## Cu2Rh4WMo (space group Cmmm)
PET-MAD-S 1.6 (machine-learned potential) results
formation energy: -0.13 eV per atom

## HgCd3Mg2S6 (space group P3m1)
mBEEF results
remark: doubtful: it includes the strain energy of another functional's geometry
formation energy: -0.94 eV per atom